Calculated properties

## C dangling bond (backed by three Si) with added NH2 near the interface of SiO2 on the polar faces of 4H-SiC, d = 0.9 Å into 4H-SiC, interface 2: SiO2/C-face 4H-SiC(000-1)
DFT-HSE06 results
remark: one site in one model
total spin moment in charge state +2: 0.00 Bohr magnetons

## non-crystalline InGaZnO4, O atom (bonded to 1 In and 3 Zn at 1.94 to 2.13 Å), pristine structure from quench run 7
LAK on r2SCAN geometries results
remark: such values missed their lab check; a learned potential made the glass; the sign means little, as η is near 1
nuclear quadrupole coupling constant C_Q of ¹⁷O: 1.17 MHz

## monoclinic gallium oxide, (F_O–V_Ga) defect complex, charge -1, spin 1/2, on the Ga site with 4 O at a mean 1.84 Å and the O site with 3 Ga at a mean 1.91 Å, about Cs symmetry, nucleus: O with 2 Ga at 1.97 to 1.98 Å, with the most spin
DFT-HSE06 results
smallest-magnitude principal value of the ¹⁷O hyperfine tensor: 86.6 MHz
intermediate-magnitude principal value of the ¹⁷O hyperfine tensor: 88.9 MHz
¹⁷O principal hyperfine coupling constant (largest in magnitude): -318 MHz
core-polarization contribution to the ¹⁷O isotropic hyperfine coupling constant: 116 MHz

## the reaction SiClI2* → SiI2* + Cl* on Si-terminated hexagonal MoSi2(10-11)
harmonic transition-state theory on RPBE//rev-vdW-DF2 results
remark: the surface itself rearranges
lg(k_fwd/s⁻¹) at 200 °C: 7.4
lg(k_fwd/s⁻¹) at 300 °C: 8.4
lg(k_fwd/s⁻¹) at 400 °C: 9.0
log10 of the reverse rate constant in s⁻¹ at 300 °C, per site at unit coverages: 3.1

## amorphous In-Ga-Zn-O (In:Ga:Zn = 1:3:2), Zn atom (neighbours O at 1.87, 1.97, 1.99 and 2.00 Å; nearest metal Zn at 3.08 Å; 2.41 Å from the defect) at interstitial H (charge +1; as a hydroxyl; nearest metals Zn at 2.4 Å, In at 2.4 Å, Zn at 2.5 Å, Zn at 2.7 Å and Zn at 2.7 Å)
DFT-r2SCAN results
remark: not checked against measurements; a learned potential made the glass; without the cell's charged background, about 0.2 eV higher per unit of positive charge; with the core hole its sign may differ
Zn 1s XPS binding energy shift (initial-state approximation) referenced to the mean of all Zn sites in the defect-free film: 0.08 eV
initial-state Zn 1s core-level binding energy shift relative to the same atom in the defect-free structure: 0.60 eV

## Si(111), with one OH on each top Si atom, recoil ejection of H from the surface, T = 0 K, cell area A = 1.15 nm², E_recoil = 5.394 eV, outward and ⊥ surface, H bound to 1 surface O, height −0.01 Å relative to the topmost atom, single trajectory
r2SCAN molecular dynamics results
elevation of H relative to its starting height at an elapsed time of 1.76 fs: 0.53 angstrom
elevation of H relative to its starting height at an elapsed time of 4.14 fs: 1.02 angstrom
elevation of H relative to its starting height at an elapsed time of 9.08 fs: 1.50 angstrom
elevation of H relative to its starting height at an elapsed time of 16.5 fs: 2.02 angstrom

## hydroxylated α-Al2O3(0001) surface with 15.3 bridging OH groups per nm², band of the symmetric Mo-F stretch of F bonded to Mo (mixed with the bend of OH bonded to two Al; one mode per cell) at the reacting site after the step O-H* + O-MoF5* → (O)2MoF4* + HF (earlier: MoF6 binds at O-H and loses F as HF), cell area 1.4 nm²
r2SCAN+rVV10 results
remark: the product may have lower forms
average length of the stretching bonds: 1.881 angstrom
longitudinal interatomic force constant (Cartesian IFC) of the bond: 18.7 eV/Å²

## [Hf(C6H5O2)(OH)(H2O)5]²⁺ complex in water, dodecahedral, singlet, ligand bound by 1 phenolic O and 1 phenolic OH, protonated at coordinated phenolic O; ligand, in any protonation state: catecholate
ωB97M-V/SMD//B3LYP-D4 with no outer waters results
IAO charge on Hf: 1.76 e
intrinsic atomic orbital charge on the catecholate ligand: -0.36 e
average H2O ligand charge (IAO): 0.21 e
hydroxide ligand IAO charge: -0.45 e
IAO charge on the most positive H: 0.446 e

## CH2C adsorbed on C49 TiSi2(021) with Si termination (a < c < b setting)
rev-vdW-DF2 results
minimum adsorbate–surface C–Si distance: 1.84 angstrom
minimum adsorbate–surface C–Ti distance: 2.28 angstrom
intramolecular C–C bond length of the adsorbed species: 1.51 angstrom
adsorbate C–H bond length: 1.10 angstrom

## Mo/TiC(100) (single adatom, bare surface)
r2SCAN+rVV10 results
remark: this method missed its lab check on metal adatoms
atomic adsorption energy with respect to the isolated atom (negative means binding): -3.213 eV

## an isolated pair of neutral Ge and Rh atoms, lowest electronic state found, head-on collision, by centre-of-mass energy
scalar-relativistic ωB97M-V results
remark: not checked against measurements
minimum interatomic separation R_min in a collision at 1 eV: 1.701 angstrom
minimum interatomic separation R_min in a collision at 3 eV: 1.642 angstrom
minimum interatomic separation R_min in a collision at 10 eV: 1.511 angstrom
minimum interatomic separation R_min in a collision at 30 eV: 1.331 angstrom
minimum interatomic separation R_min in a collision at 100 eV: 1.096 angstrom
minimum interatomic separation R_min in a collision at 300 eV: 0.860 angstrom

## YCuSi in P63/mmc, r2SCAN structure
DFT-PBEsol results
areal ballistic conductance for transport normal to the (0001) plane: 0.288 ×10¹⁵ S/m²
areal ballistic conductance for transport normal to the (10-10) plane: 0.364 ×10¹⁵ S/m²
areal ballistic conductance for transport normal to the (11-20) plane: 0.370 ×10¹⁵ S/m²
areal ballistic conductance for transport normal to the (10-11) plane: 0.357 ×10¹⁵ S/m²

## bare Si(001)-2×1 surface with one Sn atom buried just below the reaction site, reaction PH3(g) → PH2* + H* (dissociative adsorption) at the two atoms of one dimer (bare Si and bare Si), 2.36 nm² surface cell
RPBE//r2SCAN+rVV10 results
remark: not checked against measurements; the adsorbed state is at another site
adsorption energy before reaction (negative if bound): -0.71 eV

## reaction Rh(C2H4)2(acac)(g) + 8 N2O(g) → Rh(s) + 2 C2H4(g) + 5 CO2(g) + 7/2 H2(g) + 8 N2(g), acac: acetylacetonate
RPBE//rev-vdW-DF2 results
remark: this method missed its lab check, putting depositions too far uphill
electronic energy of reaction: -18.37 eV
thermodynamic driving force as ΔG of reaction at 200 °C, each gas at 1 bar: -25.84 eV
thermodynamic driving force as ΔG of reaction at 300 °C, each gas at 1 bar: -27.16 eV
thermodynamic driving force as ΔG of reaction at 400 °C, each gas at 1 bar: -28.50 eV

## gas-phase dissociative electron attachment e⁻ + AlMe(OMe)2 → AlMe(OMe) + OCH3⁻
PBE0-D3(BJ)//ωB97X-D3(BJ) results
remark: not checked against measurements
0 K thermochemical threshold energy: 3.25 eV

## clean (111) facet of Cu, reaction MeSO3H → O3SMe* + H* (by O-H scission; MeSO3H = methanesulfonic acid), in-plane cell area 0.88 nm², pressure of the gas 10 Pa
transition-state theory on optB88-vdW//r2SCAN+rVV10 results
remark: r2SCAN+rVV10 missed its lab check on sticking probabilities
activation energy of the reaction from the adsorbed state, from the local Arrhenius slope at 250 °C: 0.33 eV
common logarithm of the forward reaction rate coefficient (per second, from the adsorbed state) at 250 °C: 9.5
lg(k_rev/s⁻¹), T = 250 °C: 3.8
log10 of the reaction probability at 250 °C: -2.1

## α-cristobalite SiO2(101) with 4.9 single silanols per nm², Cl atom (in Cl3HOTa; bonded to Ta; Cl-Ta 2.26 Å) of the adsorbed product of the step O-TaCl4* + H2O → O-TaCl3(OH)* + HCl (earlier: TaCl5 binds at O-H and loses Cl as HCl), coverage 0.61 per nm²
HSE06 ΔSCF on r2SCAN+rVV10 geometries results
remark: its lab check passed, but had no case like this; the product may have lower forms
Cl 2p3/2 binding energy (referenced to the vacuum level of the adsorbate-free surface, calibrated to one measured line): 205.56 eV

## AlN (aluminum nitride), (B_Al–V_Al) defect complex, at the lowest point of the migration energy curve
DFT-r2SCAN results
remark: a rival form or path lies close; not checked against measurements
ΔV_rel (q = -3, EF = EV): -3.1 Å^3
relaxation volume of the defect with charge -3, electron chemical potential at the CBM: -23.4 Å^3

## Ir (iridium), Pt_Ir
DFT-PBEsol results
remark: this method missed its lab check
ΔEf at a hydrostatic volume change ΔV/V0 = -1.5%: 34 meV
ΔEf at a hydrostatic volume change ΔV/V0 = +1.5%: -34 meV
ΔEf at -2% biaxial strain in the (111) plane: 58 meV
ΔEf at +2% biaxial strain in the (111) plane: -77 meV
formation energy relative to the unstrained crystal at -1% strain under [100] uniaxial stress: 9 meV
formation energy relative to the unstrained crystal at +1% strain under [100] uniaxial stress: -11 meV

## YAl3N4 in Cm, #8, In_Y, alloy with an ordered atomic arrangement
DD-RSH-CAM results
remark: this charge state isn't settled
d_min(In–N), q = +1: 2.07 angstrom
distance of the In atom from the lattice site, charge +1: 0.17 angstrom
d_min(In–N), q = 0: 2.07 angstrom
distance of the In atom from the lattice site, charge 0: 0.05 angstrom

## D022 titanium trialuminide, Al3Ti-type structure
DFT-r2SCAN results
remark: not checked against measurements
areal ballistic conductance for transport normal to the (001) plane: 0.498 ×10¹⁵ S/m²
areal ballistic conductance for transport normal to the (100) plane: 0.551 ×10¹⁵ S/m²
areal ballistic conductance for transport normal to the (110) plane: 0.494 ×10¹⁵ S/m²
areal ballistic conductance for transport normal to the (101) plane: 0.546 ×10¹⁵ S/m²
areal ballistic conductance for transport normal to the (111) plane: 0.505 ×10¹⁵ S/m²
⟨G/A⟩ in the ballistic limit, averaged over all plane normals: 0.524 ×10¹⁵ S/m²

## Sb on In's site in free-standing monolayer InSe
DFT-HSE06 results
remark: such sites, shapes and spins missed their lab check
net spin magnetic moment (q = 0): 0.0 Bohr magnetons
shortest Sb–Se bond length, charge state 0: 2.60 angstrom
Bader charge of the Sb atom in charge state 0: 0.58 e
net spin magnetic moment (q = -1): 1 Bohr magnetons
shortest Sb–Se bond length, charge state -1: 2.62 angstrom
Bader charge of the Sb atom in charge state -1: 0.28 e

## bare Cu2O(111), ordered monolayer of the thiol C11H22S (R-SH → RS* + H*, R = undec-10-enyl, H* on a surface anion)
r2SCAN+rVV10 on rev-vdW-DF2 geometries results
remark: not checked against measurements; a non-stoichiometric surface may be more stable; a small difference, which magnifies errors; at one density or more, the molecules pull a cation off the surface, and may etch it; at one density or more, includes a rearrangement of the surface
energy change per molecule added on taking the packing density from 3.23 to 4.84 per nm² (negative if energy is released): -2.4 eV

## gas-phase reaction Zr(NiPr2)4 → Zr(NHiPr)(NiPr2)3 + propene
transition-state theory on PBE0-D3(BJ) results
remark: not checked against measurements
log10(k∞/s⁻¹) at 200 °C: -16.1
log10(k∞/s⁻¹) at 300 °C: -11.0
log10(k∞/s⁻¹) at 400 °C: -7.4